DFT results

Within HSE06, Sn on Al's site in AlSb (F-43m) is found to have a shortest Sn–Sb bond length, q = 0 of 2.84 angstrom, a tin displacement from the lattice site in the 0 charge state of 0.06 angstrom, a shortest Sn–Sb bond length, q = -1 of 2.83 angstrom and a tin displacement from the lattice site in the -1 charge state of 1.67 angstrom.